Relaxed structures from a DFT study of these cases:
- an O vacancy with added 2 H near the interface of HfO2 on Ge(001)
- an O vacancy near the interface of HfO2 on Ge(001)

They can include metastable forms and reference structures, such as a clean host or a free molecule. Learned potentials proposed many of the starting structures, and made any amorphous part.

A periodic cell (Ge88H6Hf37O85, charge +2), relaxed in r2SCAN:
216
Lattice="11.3521 0 0 0 11.3521 0 -0.0988 -0.4446 27.7928" pbc="T T T"
Ge 0.37 2.44 0.543
Ge 8.218 5.497 0.548
Ge 5.926 7.903 0.523
Ge 11.155 8.72 0.525
Ge 2.665 0.065 0.602
Ge 3.353 4.975 0.619
Ge 5.161 3.207 0.658
Ge 8.83 11.253 0.721
Ge 9.858 6.996 1.725
Ge 7.11 9.762 1.735
Ge 4.228 1.363 1.935
Ge 1.5 4.105 1.941
Ge 4.232 6.868 1.939
Ge 6.975 4.073 2.044
Ge 1.349 9.9 1.998
Ge 10.115 1.369 2.112
Ge 11.323 5.588 3.188
Ge 5.685 11.206 3.206
Ge 2.818 8.4 3.276
Ge 8.509 8.396 3.272
Ge 2.807 2.672 3.446
Ge 8.519 2.729 3.38
Ge 5.667 5.577 3.461
Ge 0.045 11.24 3.544
Ge 7.089 1.243 4.707
Ge 9.939 4.211 4.732
Ge 1.387 6.969 4.677
Ge 4.264 9.829 4.697
Ge 4.233 4.125 4.805
Ge 7.102 7.035 4.78
Ge 9.894 9.785 4.777
Ge 1.443 1.316 4.918
Ge 5.687 2.692 6.143
Ge 2.799 5.575 6.138
Ge -0.012 8.368 6.141
Ge -0.022 2.78 6.205
Ge 8.521 5.614 6.176
Ge 5.665 8.441 6.17
Ge 2.886 11.218 6.222
Ge 8.491 11.227 6.161
Ge 7.083 4.153 7.548
Ge 4.297 1.318 7.618
Ge 9.888 1.326 7.575
Ge 1.417 4.193 7.605
Ge 4.21 7.002 7.551
Ge 9.935 7.007 7.62
Ge 1.403 9.785 7.566
Ge 7.097 9.846 7.598
Ge -0.025 -0.122 8.947
Ge 5.633 5.573 8.949
Ge 5.717 -0.092 9.019
Ge 2.854 2.766 8.995
Ge 8.495 2.772 8.993
Ge 0 5.593 9.02
Ge 2.797 8.38 9.005
Ge 8.522 8.455 9.024
Ge 1.399 1.306 10.316
Ge 7.05 7.007 10.348
Ge 4.256 9.819 10.341
Ge 7.105 1.36 10.433
Ge 9.944 4.168 10.41
Ge 4.238 4.211 10.456
Ge 1.369 7.003 10.479
Ge 9.947 9.87 10.48
Ge 2.849 -0.09 11.682
Ge 8.519 5.664 11.75
Ge 0.011 2.688 11.769
Ge 5.668 2.764 11.84
Ge 5.614 8.388 11.779
Ge 8.562 0.012 11.877
Ge 2.737 5.558 11.907
Ge 0.006 8.45 11.942
Ge 7.027 9.925 13.096
Ge 4.121 1.381 13.159
Ge 7.235 4.132 13.161
Ge 1.49 9.952 13.226
Ge 1.331 4.072 13.296
Ge 4.14 7.028 13.273
Ge 9.9 7.006 13.332
Ge 10.023 1.363 13.376
Ge 5.861 5.715 14.322
Ge 5.462 -0.143 14.429
Ge 9.119 3.328 14.547
Ge 10.848 5.099 14.503
Ge 8.213 8.393 14.547
Ge 2.368 2.267 14.648
Ge 0.472 0.273 14.685
Ge 3.109 8.802 14.68
O 6.774 7.267 14.761
O 4.307 10.082 15.294
H 6.219 0.547 15.57
H 11.233 5.342 15.953
O 5.765 5.295 16.059
O 0.024 10.656 16.108
O 3.088 2.757 16.219
O 8.745 3.036 16.323
O 2.532 8.577 16.337
O 8.072 8.812 16.304
O 2.886 5.689 16.351
O 8.394 5.925 16.709
H 1.548 10.797 16.672
Hf 6.597 7.173 16.887
H 0.429 2.794 17.029
O 11.228 7.957 17.121
O 7.903 0.51 17.208
O 0.301 1.844 17.178
O 4.976 8.137 17.245
O 4.265 0.655 17.447
O 5.637 3.099 17.432
Hf 7.389 4.263 17.461
Hf 1.783 6.951 17.484
Hf 3.903 4.538 17.56
Hf 4.085 9.87 17.589
O 2.009 10.88 17.555
Hf 9.531 1.73 17.844
Hf 2.462 1.564 17.88
O 0.237 5.646 17.901
Hf 6.155 1.219 17.998
Hf 0.142 9.757 18.09
Hf 8.147 9.968 18.119
Hf 9.767 6.878 18.173
O 6.085 10.342 18.213
O 2.102 3.547 18.342
O 9.927 -0.141 18.425
O 5.88 5.655 18.397
O 7.7 7.704 18.563
O 7.864 2.564 18.815
O 3.007 5.944 18.864
O 1.718 8.494 18.937
O 10.322 3.272 18.985
O 8.333 5.115 19.027
O 9.82 8.897 18.973
Hf 0.592 4.36 19.446
O 3.943 9.919 19.586
O 2.698 1.183 19.821
O 5.66 0.986 19.9
O 4.238 3.759 19.886
Hf 6.836 6.413 19.994
O 10.308 6.437 20.009
O 7.82 10.398 20.088
O 0.432 10.554 20.077
Hf 8.912 3.732 20.503
O 6.055 8.181 20.543
Hf 5.775 10.266 20.619
O 1.149 2.915 20.843
Hf 3.388 5.444 20.824
Hf 2.438 9.098 20.797
Hf 4.339 2.087 20.935
Hf 9.698 10.35 20.947
O 10.149 1.349 20.961
O 1.277 5.536 20.984
Hf 0.941 0.926 21.259
O 3.361 7.382 21.344
O 7.796 5.248 21.351
O 5.343 5.776 21.479
O 10.468 4.362 21.603
Hf 10.883 6.716 21.881
O 9.501 8.539 21.887
O 0.875 8.262 22.026
O 4.241 9.567 22.021
O 2.03 10.714 22.106
O 8.037 2.902 22.153
O 5.447 0.329 22.306
O 3.063 1.662 22.441
Hf 5.172 7.756 22.424
O 8.411 -0.041 22.491
O 2.935 4.35 22.512
O 10.929 10.937 22.546
O 5.244 3.054 22.566
Hf 0.897 3.953 22.624
Hf 6.681 4.443 22.845
O 6.749 9.21 22.791
Hf 9.473 1.594 22.896
O 0.359 1.936 23.156
O 9.485 6.402 23.338
O 6.774 6.691 23.344
Hf 3.673 -0.166 23.379
O 0.622 5.77 23.54
Hf 0.691 9.613 23.553
Hf 8.391 8.175 23.659
Hf 6.8 -0.275 23.837
Hf 3.695 3.203 23.982
O 2.603 9.641 24.231
O 4.626 7.466 24.345
O 9.719 3.4 24.439
O 10.399 8.84 24.506
O 7.449 1.509 24.644
O 1.679 3.614 24.631
O 7.41 4.611 24.704
O 4.899 4.682 24.651
O 5.044 10.502 24.74
O 9.965 0.925 24.834
O 2.931 1.335 24.869
O 8.105 9.881 24.923
Hf 9.352 5.38 25.06
Hf 0.898 1.561 25.171
Hf 6.114 6.281 25.288
O 0.545 10.894 25.255
Hf 1.4 5.668 25.465
O 8.116 7.025 25.468
Hf 3.67 8.759 25.665
Hf 9.885 10.419 25.68
O 2.172 7.451 25.769
Hf 8.8 2.295 25.874
O 10.976 5.69 26.203
O 11.005 2.347 26.703
O 5.269 7.762 26.676
O 2.662 4.804 26.808
O 8.666 0.442 27.023
H 5.531 2.379 27.033
O 8.681 4.099 26.955
H 0.388 7.922 27.009
O 3.321 9.945 27.23
O 1.507 0.879 27.583
O 6.742 6.009 27.601
O 9.936 9.638 27.657

A periodic cell (Ge88H6Hf37O85, charge +2), relaxed in r2SCAN:
216
Lattice="11.3521 0 0 0 11.3521 0 -0.0988 -0.4446 27.7928" pbc="T T T"
Ge 0.376 2.444 0.545
Ge 8.225 5.501 0.543
Ge 5.931 7.906 0.518
Ge 11.153 8.722 0.525
Ge 2.664 0.065 0.599
Ge 3.354 4.978 0.625
Ge 5.155 3.204 0.658
Ge 8.832 11.26 0.709
Ge 9.855 6.997 1.727
Ge 7.11 9.766 1.731
Ge 4.222 1.36 1.938
Ge 1.499 4.106 1.945
Ge 4.236 6.868 1.938
Ge 6.972 4.074 2.036
Ge 1.345 9.899 1.999
Ge 10.113 1.369 2.11
Ge 11.313 5.582 3.19
Ge 5.676 11.199 3.206
Ge 2.811 8.392 3.275
Ge 8.501 8.393 3.272
Ge 2.796 2.664 3.449
Ge 8.508 2.722 3.376
Ge 5.66 5.568 3.464
Ge 0.033 11.233 3.546
Ge 7.078 1.235 4.706
Ge 9.926 4.2 4.733
Ge 1.377 6.959 4.678
Ge 4.254 9.819 4.699
Ge 4.221 4.115 4.807
Ge 7.092 7.028 4.782
Ge 9.88 9.777 4.783
Ge 1.429 1.306 4.922
Ge 5.669 2.677 6.144
Ge 2.78 5.558 6.142
Ge 11.325 8.353 6.142
Ge 11.309 2.765 6.21
Ge 8.506 5.6 6.178
Ge 5.648 8.427 6.174
Ge 2.869 11.202 6.223
Ge 8.467 11.213 6.167
Ge 7.063 4.137 7.548
Ge 4.277 1.299 7.62
Ge 9.865 1.309 7.58
Ge 1.395 4.175 7.613
Ge 4.191 6.984 7.553
Ge 9.92 6.991 7.621
Ge 1.386 9.766 7.569
Ge 7.07 9.832 7.611
Ge 11.303 11.207 8.947
Ge 5.677 -0.115 9.038
Ge 2.83 2.74 8.998
Ge 8.461 2.75 8.996
Ge -0.027 5.572 9.03
Ge 5.609 5.551 8.95
Ge 2.773 8.353 9.011
Ge 8.504 8.435 9.026
Ge 1.37 1.28 10.318
Ge 7.027 6.987 10.345
Ge 7.07 1.339 10.443
Ge 9.906 4.144 10.412
Ge 4.209 9.792 10.366
Ge 4.213 4.185 10.457
Ge 1.347 6.976 10.492
Ge 9.926 9.847 10.485
Ge 2.782 -0.129 11.714
Ge -0.029 2.658 11.759
Ge 8.477 5.635 11.757
Ge 5.598 8.363 11.78
Ge 8.539 -0.007 11.874
Ge 5.624 2.737 11.855
Ge 2.713 5.519 11.916
Ge -0.018 8.423 11.953
Ge 7.011 9.904 13.096
Ge 4.069 1.343 13.168
Ge 7.196 4.102 13.179
Ge 1.297 4.02 13.29
Ge 4.128 6.995 13.268
Ge 9.87 6.974 13.328
Ge 1.427 9.917 13.293
Ge 10.018 1.31 13.373
Ge 5.444 -0.162 14.424
Ge 5.844 5.7 14.354
Ge 9.099 3.278 14.526
Ge 10.815 5.059 14.486
Ge 2.263 2.165 14.636
Ge 8.201 8.375 14.55
Ge 3.115 8.781 14.657
Ge 0.382 0.206 14.798
O 6.764 7.246 14.786
O 4.319 10.041 15.29
H 6.209 0.542 15.555
H 11.201 5.307 15.934
O 5.777 5.302 16.112
O 2.936 2.63 16.212
O 11.003 10.768 16.208
O 8.735 3.008 16.309
O 2.568 8.504 16.309
O 8.073 8.78 16.314
O 2.925 5.577 16.437
O 8.431 5.924 16.727
Hf 6.61 7.195 16.915
O -0.042 7.966 17.088
O 7.942 0.454 17.182
O 0.263 1.809 17.191
H 0.345 2.77 17.174
O 4.98 8.13 17.283
O 4.294 0.613 17.425
O 5.672 3.089 17.441
H 1.757 4 17.421
Hf 7.458 4.245 17.448
Hf 1.845 6.94 17.492
O 2.015 10.848 17.55
Hf 3.997 9.86 17.583
Hf 4.134 4.635 17.682
Hf 2.447 1.403 17.82
Hf 9.552 1.654 17.83
O 0.289 5.635 17.89
Hf 6.184 1.172 17.976
Hf 0.236 9.832 18.006
Hf 9.831 6.927 18.117
Hf 8.17 9.944 18.137
O 6.107 10.332 18.245
O 1.973 3.608 18.286
O 5.905 5.666 18.427
O 9.886 -0.131 18.646
O 7.743 7.685 18.587
O 7.872 2.503 18.803
O 3.107 6.015 18.898
O 1.797 8.503 18.91
O 9.878 8.884 18.91
O 10.292 3.249 18.955
O 8.324 5.064 19.053
Hf 0.379 4.495 19.585
O 3.964 9.956 19.592
O 2.702 1.242 19.806
O 4.198 3.797 19.811
O 5.669 1.011 19.883
Hf 6.875 6.411 20.029
O 10.404 6.388 19.951
O 7.833 10.366 20.107
O 0.51 10.586 20.057
Hf 8.855 3.627 20.49
O 6.075 8.179 20.548
Hf 5.794 10.275 20.599
O 1.183 3.006 20.82
Hf 3.375 5.492 20.847
Hf 2.454 9.144 20.776
Hf 4.333 2.116 20.884
Hf 9.743 10.412 20.883
O 10.162 1.414 20.967
O 1.285 5.62 21.052
Hf 0.986 0.985 21.236
O 7.802 5.201 21.36
O 3.365 7.417 21.365
O 10.471 4.359 21.501
O 5.343 5.784 21.475
O 9.532 8.551 21.832
Hf 10.89 6.785 21.869
O 0.891 8.3 22.021
O 4.261 9.592 22.013
O 2.05 10.758 22.1
O 8.036 2.878 22.19
O 5.473 0.352 22.298
O 3.078 1.688 22.408
Hf 5.182 7.777 22.421
O 8.439 -0.038 22.48
O 5.237 3.081 22.514
O 2.923 4.376 22.526
O 10.951 10.983 22.511
Hf 0.891 3.985 22.641
O 6.764 9.227 22.79
Hf 9.497 1.585 22.908
Hf 6.679 4.447 22.865
O 0.393 1.964 23.145
O 9.478 6.427 23.294
O 6.792 6.706 23.325
Hf 3.703 -0.144 23.362
Hf 0.715 9.664 23.534
O 0.557 5.78 23.564
Hf 8.412 8.21 23.625
Hf 6.821 -0.254 23.823
Hf 3.709 3.218 23.959
O 2.629 9.66 24.212
O 4.649 7.479 24.345
O 9.762 3.423 24.427
O 10.417 8.87 24.468
O 7.494 1.523 24.637
O 1.693 3.64 24.635
O 4.951 4.686 24.604
O 7.452 4.634 24.71
O 5.066 10.526 24.732
O 10.008 0.942 24.839
O 2.95 1.36 24.845
O 8.128 9.902 24.913
Hf 9.389 5.411 25.026
Hf 0.917 1.579 25.169
O 0.571 10.909 25.249
Hf 6.152 6.308 25.279
O 8.144 7.055 25.44
Hf 1.402 5.684 25.478
O 2.183 7.466 25.75
Hf 3.683 8.774 25.653
Hf 9.904 10.428 25.675
Hf 8.836 2.321 25.872
O 10.98 5.713 26.221
O 11.024 2.369 26.702
O 5.282 7.775 26.671
O 2.67 4.829 26.814
O 8.689 0.457 27.014
H 5.516 2.375 27.031
O 8.701 4.106 26.956
H 0.391 7.928 27.011
O 3.322 9.951 27.222
O 1.512 0.884 27.578
O 6.76 6.024 27.585
O 9.939 9.641 27.648

A periodic cell (Ge88H6Hf37O85), relaxed in r2SCAN:
216
Lattice="11.3521 0 0 0 11.3521 0 -0.0988 -0.4446 27.7928" pbc="T T T"
Ge 0.298 2.441 0.483
Ge 8.137 5.512 0.532
Ge 5.853 7.933 0.53
Ge 11.082 8.741 0.461
Ge 2.615 0.08 0.602
Ge 5.08 3.211 0.628
Ge 3.27 4.974 0.642
Ge 8.784 11.249 0.682
Ge 9.799 7.007 1.688
Ge 7.06 9.772 1.722
Ge 4.174 1.372 1.933
Ge 1.424 4.079 1.937
Ge 4.168 6.864 1.936
Ge 6.897 4.066 2.018
Ge 1.278 9.89 1.963
Ge 10.055 1.366 2.079
Ge 11.253 5.581 3.163
Ge 5.628 11.203 3.194
Ge 2.743 8.39 3.26
Ge 8.453 8.391 3.251
Ge 2.736 2.655 3.441
Ge 8.45 2.72 3.353
Ge 5.596 5.558 3.457
Ge 11.326 11.225 3.519
Ge 7.029 1.232 4.698
Ge 9.874 4.197 4.706
Ge 1.319 6.947 4.665
Ge 4.202 9.813 4.673
Ge 4.159 4.105 4.811
Ge 7.047 7.017 4.752
Ge 9.828 9.768 4.774
Ge 1.377 1.29 4.895
Ge 5.621 2.665 6.147
Ge 2.718 5.549 6.149
Ge 11.277 8.34 6.138
Ge 5.601 8.41 6.139
Ge 11.269 2.758 6.178
Ge 8.463 5.597 6.154
Ge 2.82 11.196 6.196
Ge 8.417 11.207 6.163
Ge 7.031 4.139 7.528
Ge 4.154 6.978 7.535
Ge 1.354 9.763 7.545
Ge 4.219 1.275 7.616
Ge 9.841 1.305 7.555
Ge 1.332 4.154 7.621
Ge 9.88 6.962 7.62
Ge 7.014 9.802 7.59
Ge 5.57 5.54 8.932
Ge 11.279 11.202 8.924
Ge 2.787 2.728 9.002
Ge 8.457 2.761 8.961
Ge 2.74 8.358 8.986
Ge 8.468 8.42 9.007
Ge 5.603 11.18 9.024
Ge 11.265 5.54 9.065
Ge 1.334 1.258 10.329
Ge 7.043 1.317 10.316
Ge 6.997 6.97 10.324
Ge 4.184 4.176 10.447
Ge 4.152 9.747 10.421
Ge 9.854 4.11 10.492
Ge 1.337 6.978 10.457
Ge 9.908 9.833 10.453
Ge 2.729 -0.14 11.763
Ge 8.518 0.03 11.762
Ge -0.021 2.621 11.826
Ge 5.634 2.67 11.751
Ge 8.377 5.619 11.798
Ge 5.589 8.309 11.807
Ge 2.706 5.563 11.9
Ge -0.025 8.409 11.924
Ge 7.012 9.951 12.982
Ge 4.037 1.403 13.123
Ge 7.092 4.037 13.174
Ge 1.384 4.005 13.29
Ge 9.854 6.96 13.28
Ge 9.953 1.232 13.381
Ge 4.226 6.888 13.354
Ge 1.335 9.94 13.36
Ge 5.466 -0.115 14.329
Ge 10.807 5.012 14.401
Ge 8.193 8.423 14.409
Ge 9.037 3.241 14.498
Ge 5.305 4.983 14.518
O 6.775 7.365 14.645
Ge 3.144 8.74 14.598
Ge 2.774 2.611 14.898
Ge 0.298 0.276 14.976
O 4.374 10.038 15.208
O 4.251 3.714 15.302
H 6.268 0.558 15.479
H 11.169 5.299 15.849
H 10.625 9.514 15.928
O 8.656 3.068 16.249
O 6.001 5.281 16.157
O 8.228 8.871 16.188
O 2.676 8.514 16.287
O 10.781 10.383 16.335
O 3.135 5.782 16.379
H 1.973 10.603 16.409
O 8.552 5.981 16.658
Hf 6.771 7.197 16.651
O 0.075 7.87 17.007
O 5.083 8.002 17.24
O 4.344 0.639 17.395
Hf 7.542 4.213 17.438
Hf 1.894 6.919 17.442
Hf 4.292 9.766 17.438
O 2.064 10.678 17.371
O 5.814 3.033 17.495
Hf 4.217 4.576 17.516
O 8.252 0.573 17.605
O 6.243 10.35 17.788
O 2.543 3.284 17.902
O 0.352 5.606 17.944
Hf 6.29 1.134 17.96
Hf 2.53 1.293 18.08
Hf 9.908 6.683 18.14
Hf 8.287 9.858 18.08
Hf 0.258 9.598 18.242
O 5.802 5.591 18.507
O 7.644 7.803 18.459
O 0.541 1.401 18.577
Hf 9.794 1.607 18.682
O 9.923 8.601 18.819
O 8.357 5.331 18.923
O 2.875 5.635 18.882
O 8.087 2.795 19.02
O 10.518 3.561 19.019
O 1.812 8.298 18.968
O 9.977 10.902 19.073
Hf 1.085 4.155 19.16
O 4.067 9.884 19.485
O 5.778 0.934 19.859
Hf 6.82 6.563 19.868
O 1.042 10.46 19.918
O 2.966 1.113 19.979
O 4.291 3.744 20.018
O 7.661 10.24 20.027
O 10.23 6.197 20.169
Hf 9.109 4.176 20.449
O 5.969 8.234 20.534
O 10.101 1.48 20.749
Hf 2.523 9.189 20.741
Hf 5.739 10.296 20.701
O 1.301 2.888 20.791
O 1.274 5.386 20.906
Hf 3.439 5.453 20.86
Hf 0.955 0.885 20.967
Hf 4.552 2.103 21.046
Hf 9.346 10.477 21.121
O 7.87 5.582 21.3
O 3.372 7.397 21.321
O 5.384 5.836 21.511
Hf 10.991 6.744 21.918
O 9.443 8.62 21.904
O 8.047 3.15 22.006
O 10.452 4.062 21.975
O 0.889 8.347 21.992
O 4.192 9.627 22.047
O 2.041 10.873 22.128
O 10.954 -0.318 22.264
O 5.428 0.41 22.318
O 8.314 0.299 22.422
Hf 5.159 7.799 22.406
O 3.22 1.82 22.542
Hf 1.034 3.937 22.557
O 3.061 4.495 22.605
O 5.362 3.197 22.679
Hf 6.78 4.624 22.718
O 6.75 9.345 22.701
Hf 9.581 2.012 22.796
O 0.373 1.981 23.18
Hf 3.638 -0.056 23.416
O 9.555 6.467 23.375
O 6.767 6.82 23.372
Hf 0.656 9.776 23.442
O 0.736 5.809 23.453
Hf 8.368 8.213 23.653
Hf 6.775 -0.156 23.87
Hf 3.803 3.304 24.058
O 4.594 7.533 24.33
O 2.509 9.771 24.274
O 9.522 3.418 24.438
O 10.379 8.992 24.432
O 9.568 0.959 24.631
O 1.725 3.667 24.615
O 7.315 4.717 24.645
O 5.026 10.52 24.707
O 6.991 1.6 24.897
O 8.045 9.924 24.875
O 2.996 1.407 24.956
O 4.762 4.799 24.961
O 0.404 -0.237 25.096
Hf 9.282 5.424 25.082
Hf 1.008 1.699 25.168
Hf 6.052 6.346 25.313
Hf 1.414 5.71 25.422
O 8.12 7.075 25.49
Hf 3.634 8.823 25.637
Hf 9.825 10.553 25.602
Hf 8.561 2.291 25.835
O 2.176 7.487 25.766
O 10.965 5.71 26.109
O 10.962 2.326 26.622
O 5.222 7.837 26.682
O 8.593 4.128 26.92
O 2.474 4.821 26.881
H 0.312 7.929 26.949
O 8.616 0.478 27
H 5.443 2.368 27.008
O 3.288 9.983 27.219
O 1.467 0.887 27.553
O 6.674 6.05 27.586
O 9.893 9.68 27.579

A periodic cell (Ge88H6Hf37O85), relaxed in r2SCAN:
216
Lattice="11.3521 0 0 0 11.3521 0 -0.0988 -0.4446 27.7928" pbc="T T T"
Ge 0.294 2.424 0.461
Ge 8.123 5.479 0.528
Ge 5.843 7.912 0.518
Ge 11.069 8.723 0.461
Ge 2.614 0.062 0.578
Ge 5.081 3.185 0.647
Ge 3.277 4.941 0.673
Ge 8.767 11.242 0.673
Ge 9.787 6.981 1.681
Ge 7.051 9.752 1.714
Ge 4.163 1.344 1.934
Ge 1.413 4.051 1.94
Ge 4.166 6.849 1.939
Ge 6.893 4.046 2.032
Ge 1.278 9.875 1.95
Ge 10.05 1.353 2.066
Ge 11.244 5.561 3.16
Ge 8.445 8.372 3.246
Ge 5.62 11.18 3.193
Ge 2.737 8.375 3.259
Ge 2.725 2.629 3.445
Ge 8.451 2.702 3.356
Ge 5.592 5.546 3.464
Ge 11.32 11.209 3.508
Ge 7.022 1.214 4.695
Ge 9.869 4.183 4.709
Ge 1.31 6.931 4.661
Ge 4.195 9.798 4.675
Ge 4.149 4.089 4.811
Ge 7.043 7.006 4.757
Ge 9.82 9.752 4.77
Ge 1.365 1.27 4.897
Ge 5.613 2.65 6.146
Ge 2.707 5.535 6.149
Ge 11.271 8.324 6.136
Ge 5.595 8.4 6.143
Ge 11.262 2.744 6.181
Ge 8.459 5.585 6.155
Ge 2.812 11.182 6.197
Ge 8.406 11.191 6.163
Ge 7.026 4.127 7.525
Ge 4.144 6.971 7.533
Ge 1.346 9.748 7.543
Ge 4.21 1.263 7.619
Ge 9.831 1.292 7.554
Ge 1.323 4.141 7.625
Ge 9.875 6.949 7.626
Ge 7.002 9.794 7.6
Ge 5.564 5.534 8.922
Ge 11.269 11.187 8.92
Ge 2.778 2.715 9.006
Ge 8.449 2.749 8.962
Ge 2.735 8.352 8.989
Ge 8.467 8.415 9.009
Ge 5.585 11.172 9.039
Ge 11.258 5.526 9.076
Ge 1.323 1.239 10.329
Ge 7.034 1.31 10.322
Ge 6.988 6.965 10.314
Ge 4.178 4.176 10.436
Ge 4.127 9.744 10.447
Ge 9.846 4.089 10.502
Ge 1.327 6.981 10.459
Ge 9.905 9.828 10.461
Ge 5.631 2.684 11.745
Ge 2.671 -0.164 11.802
Ge 8.521 0.035 11.768
Ge -0.036 2.581 11.836
Ge 8.365 5.615 11.788
Ge 5.591 8.306 11.808
Ge 2.713 5.571 11.888
Ge -0.012 8.425 11.938
Ge 7.025 9.942 12.983
Ge 4.048 1.381 13.092
Ge 1.385 4 13.247
Ge 7.075 4.053 13.181
Ge 9.853 6.957 13.249
Ge 9.954 1.199 13.428
Ge 4.225 6.9 13.357
Ge 1.254 9.978 13.46
Ge 5.487 -0.105 14.319
Ge 10.798 4.998 14.345
Ge 8.218 8.417 14.409
Ge 9.033 3.234 14.46
Ge 5.298 4.998 14.542
Ge 3.138 8.779 14.57
O 6.782 7.374 14.656
Ge 2.799 2.612 14.828
Ge 0.147 0.266 15.243
O 4.382 10.067 15.209
O 4.256 3.716 15.312
H 6.267 0.6 15.461
H 11.152 5.264 15.795
O 8.701 3.068 16.232
O 6.018 5.288 16.185
O 8.24 8.856 16.19
O 2.713 8.521 16.266
H 2.03 10.68 16.402
O 3.236 5.796 16.458
O 8.571 5.99 16.63
Hf 6.776 7.213 16.657
O 10.697 10.745 16.679
H 1.941 3.523 16.953
O 0.094 7.952 17.029
O 5.106 8.028 17.272
O 4.361 0.709 17.444
Hf 7.612 4.224 17.412
Hf 1.937 6.972 17.422
Hf 4.326 9.795 17.424
O 2.14 10.697 17.368
O 5.856 3.067 17.482
O 8.271 0.582 17.585
Hf 4.304 4.597 17.588
O 0.391 5.616 17.697
O 6.27 10.396 17.723
O 2.402 3.343 17.794
Hf 6.331 1.174 17.985
Hf 9.947 6.772 18.019
Hf 8.333 9.901 18.015
Hf 2.533 1.28 18.113
Hf 0.231 9.695 18.199
O 7.714 7.787 18.443
O 5.832 5.638 18.541
Hf 9.831 1.576 18.613
O 0.568 1.288 18.689
O 10.521 3.546 18.9
O 8.441 5.311 18.929
O 2.78 5.61 18.943
O 1.889 8.304 18.947
O 9.933 8.654 18.859
O 8.075 2.747 18.976
O 9.937 10.959 19.25
Hf 0.788 4.623 19.411
O 4.093 9.917 19.484
O 5.799 0.944 19.878
O 4.323 3.72 19.893
O 10.586 6.116 19.947
Hf 6.912 6.571 19.881
O 1.082 10.451 19.914
O 2.969 1.157 19.995
O 7.627 10.206 19.971
Hf 9.137 4.051 20.417
O 6.008 8.22 20.534
O 10.111 1.77 20.732
O 1.325 3.035 20.739
Hf 2.517 9.167 20.713
Hf 5.733 10.293 20.697
Hf 0.914 0.967 20.868
Hf 3.503 5.429 20.864
Hf 4.582 2.124 21.04
O 1.39 5.584 21.125
Hf 9.276 10.268 21.11
O 7.999 5.564 21.291
O 3.443 7.377 21.28
O 5.46 5.804 21.486
O 10.567 4.379 21.842
Hf 10.984 6.665 21.94
O 9.421 8.417 21.858
O 8.123 3.122 22.023
O 0.877 8.339 21.994
O 4.185 9.608 22.042
O 1.997 10.932 22.116
O 10.862 -0.253 22.152
O 5.43 0.387 22.319
O 8.289 0.203 22.377
Hf 5.183 7.78 22.395
O 3.267 1.825 22.544
O 5.414 3.216 22.644
Hf 1.075 3.968 22.595
O 3.113 4.46 22.605
Hf 6.86 4.618 22.706
O 6.782 9.301 22.705
Hf 9.569 1.839 22.761
O 0.348 2.02 23.157
Hf 3.625 -0.078 23.386
O 9.574 6.418 23.442
O 6.779 6.774 23.377
Hf 0.646 9.831 23.362
O 0.734 5.804 23.547
Hf 8.378 8.141 23.703
Hf 6.763 -0.218 23.881
Hf 3.844 3.267 24.066
O 2.478 9.735 24.24
O 4.596 7.495 24.314
O 9.529 3.358 24.402
O 10.36 9.012 24.351
O 9.498 0.878 24.61
O 1.774 3.646 24.624
O 7.321 4.67 24.649
O 5.01 10.471 24.684
O 3.009 1.372 24.944
O 6.946 1.566 24.87
O 8.024 9.864 24.913
O 0.381 -0.226 25.047
O 4.768 4.758 25.003
Hf 9.302 5.351 25.12
Hf 1.026 1.692 25.16
Hf 6.042 6.304 25.322
Hf 1.419 5.685 25.486
O 8.128 7.022 25.509
Hf 3.626 8.801 25.612
Hf 9.818 10.512 25.599
Hf 8.525 2.26 25.795
O 2.193 7.453 25.822
O 10.963 5.656 26.175
O 10.968 2.304 26.592
O 5.218 7.814 26.666
O 8.576 4.073 26.921
O 2.484 4.756 26.906
H 0.285 7.924 26.937
O 8.602 0.465 26.985
H 5.439 2.354 27.022
O 3.288 9.98 27.183
O 1.467 0.871 27.524
O 6.657 6.015 27.578
O 9.882 9.667 27.578
